DFT results

orthorhombic NbO8Ti3 (space group Cmmm, No. 65), V_{Ti}^{×} (site 2 of 2), 24-site supercell, all Δμ = 0 relative to the elemental phases; BLYP (remark: doubtful: it includes the strain energy of another functional's geometry); ΔEf: 9.23 eV
BaTiO3 (space group Pm), neutral Ti vacancy, 30-atom cell, from the pure elements; PBE; ΔEf: 13.81 eV
monoclinic ordered Mg2Hf0.5Ti0.5O4 (space group C2/m, No. 12), V_{O}^{×} (next to 1 Hf and 3 Mg), 28-site supercell, all Δμ = 0 relative to the elemental phases; PBEsol; ΔEf: 6.46 eV
tetragonal ordered Hf0.5Zr0.5O2 (space group P-42_1m, No. 113), V_{Zr}^{×}, 24-site supercell, all Δμ = 0 relative to the elemental phases; PBEsol; ΔEf: 16.93 eV
orthorhombic Br2Mo2S (space group Cmcm, No. 63), Mo_{i}^{×}, 30-site supercell, all Δμ = 0 relative to the elemental phases; optB88-vdW (remark: doubtful: it includes the strain energy of another functional's geometry); ΔEf: 3.59 eV
monoclinic C4MoSi3 (space group Cm, No. 8), V_{Si}^{×} (site 3 of 6), 32-site supercell, all Δμ = 0 relative to the elemental phases; LDA (remark: doubtful: it includes the strain energy of another functional's geometry); ΔEf: 5.71 eV
trigonal Mg2Se3Te3Zn4 (space group P3m1, No. 156), Mg_{i}^{×}, 36-site supercell, all Δμ = 0 relative to the elemental phases; PBEsol; ΔEf: 0.95 eV
Ge3SiO8 (space group P2), neutral Si-on-Ge antisite (site 3 of 3), 24-atom cell, from the pure elements; PBEsol; ΔEf: -2.97 eV
tetragonal GeSiW (space group I4mm, No. 107), Si_{Ge}^{×}, 27-site supercell, all Δμ = 0 relative to the elemental phases; PBE; ΔEf: -0.65 eV
orthorhombic AsBiGa2 (space group C222, No. 21), Ga_{i}^{×}, -1.5% biaxial strain in the (110) plane of the ordered structure, 32-atom supercell, referenced to the pure elements; PBE+D3 (remark: doubtful: it includes the strain energy of another functional's geometry); ΔEf: 1.16 eV
hexagonal Mo2Se8TiW (space group P-6m2, No. 187), V_{Se}^{×} (site 4 of 4), 36-site supercell, all Δμ = 0 relative to the elemental phases; MACE-MPA-0 (machine-learned potential) (remark: doubtful: it includes the strain energy of another functional's geometry); ΔEf: 2.55 eV
Si5Ge4Sn (space group Imm2), neutral Si vacancy (site 4 of 5), 50-atom cell, from the pure elements; r2SCAN; ΔEf: 1.02 eV
rhombohedral H6Na3O7V (space group R3, No. 146), Vac_{Na}^{×}, 34-site supercell, all Δμ = 0 relative to the elemental phases; PBE; ΔEf: 4.37 eV
cubic Be4NiSi (space group F-43m, No. 216), Ni_{Be}^{×}, 24-site supercell, all Δμ = 0 relative to the elemental phases; PBE (remark: doubtful: it includes the strain energy of another functional's geometry); ΔEf: -1.63 eV
orthorhombic CaSi2Zn2 (space group Imm2, No. 44), V_{Si}^{×} (4-fold site), 25-site supercell, all Δμ = 0 relative to the elemental phases; LDA; ΔEf: 0.75 eV
tetragonal ordered Hf0.5Ti0.5SiO4 (space group I-4m2, No. 119), Hf_{Si}^{×} (site 2 of 2), 36-site supercell, all Δμ = 0 relative to the elemental phases; AM05 (remark: doubtful: it includes the strain energy of another functional's geometry); ΔEf: 1.16 eV
tetragonal Ba2O6SnZr (space group P4/mmm, No. 123), V_{O}^{×} (next to 2 Sn), 30-site supercell, all Δμ = 0 relative to the elemental phases; r2SCAN; ΔEf: 4.98 eV
trigonal Ge2Sn (space group P3m1, No. 156), F_{i}^{×}, in the germanium-rich limit, using a cell of 24 atoms; PET-MAD-S 1.6 (machine-learned potential); ΔEf: -2.20 eV
trigonal Al2AsInP2 (space group P3m1, No. 156), As_{Al}^{×} (next to 3 As and 1 P), 54-site supercell, all Δμ = 0 relative to the elemental phases; LDA (remark: doubtful: it includes the strain energy of another functional's geometry); ΔEf: 2.29 eV
Hf3ZrO8 (space group Pmm2), neutral Li interstitial, 24-atom cell, from the pure elements; r2SCAN (remark: doubtful: it includes the strain energy of another functional's geometry); ΔEf: 2.20 eV
trigonal ordered W0.5Mo0.5Se1.75Te0.25 (space group P3m1, No. 156), V_{W}^{×} (site 2 of 2), 36-site supercell, all Δμ = 0 relative to the elemental phases; PBE+D3(BJ); ΔEf: 4.88 eV
half-Heusler AuMgSn (space group F-43m, No. 216), V_{Sn}^{×}, 24-site supercell, all Δμ = 0 relative to the elemental phases; PBE; ΔEf: 1.59 eV
Na2Ti2Sb2O (space group I4/mmm), neutral Na-on-Ti antisite, 35-atom cell, from the pure elements; LDA (remark: doubtful: it includes the strain energy of another functional's geometry); ΔEf: 1.50 eV
wurtzite GaN, Cu_{i}^{×}, in the gallium-rich limit, using a cell of 36 atoms; PET-OMat-S+D3(BJ) (machine-learned potential); ΔEf: 4.72 eV
monoclinic ordered GeS0.25Se0.5Te0.25 (space group Pm, No. 6), Te_{Se}^{×} (site 2 of 2), 32-site supercell, all Δμ = 0 relative to the elemental phases; PET-OMAD-S (machine-learned potential) (remark: doubtful: it includes the strain energy of another functional's geometry); ΔEf: 0.33 eV
trigonal ordered NbWS2.5Se1.5 (space group P3m1, No. 156), V_{Se}^{×} (site 1 of 3), 36-site supercell, all Δμ = 0 relative to the elemental phases; PET-MAD-S 1.6 (machine-learned potential) (remark: doubtful: it includes the strain energy of another functional's geometry); ΔEf: 2.35 eV
cubic Ni4ZnZr (space group F-43m, No. 216), V_{Zr}^{×}, 24-site supercell, all Δμ = 0 relative to the elemental phases; LAK (remark: doubtful: it includes the strain energy of another functional's geometry); ΔEf: 3.29 eV
α-Ge3N4, V_{N}^{×} (site 3 of 4), in the nitrogen-rich limit, using a cell of 28 atoms; PBEsol; ΔEf: 2.61 eV
rhombohedral CN4Zr5 (space group R-3m, No. 166), V_{N}^{×} (site 2 of 2), 30-site supercell, all Δμ = 0 relative to the elemental phases; MACE-MPA-0 (machine-learned potential); ΔEf: 3.03 eV
cubic Hf (space group Fm-3m, No. 225), H_{i}^{×}, 27-site supercell, all Δμ = 0 relative to the elemental phases; MACE-MPA-0 (machine-learned potential); ΔEf: -0.69 eV
ZB AsGa, As_{i}^{×}, in the arsenic-rich limit, using a cell of 32 atoms; LDA (remark: doubtful: it includes the strain energy of another functional's geometry); ΔEf: 3.08 eV
Al4TeSeS2, neutral Se vacancy in a sheet, 32-atom cell, from the pure elements; PBEsol; ΔEf: 3.30 eV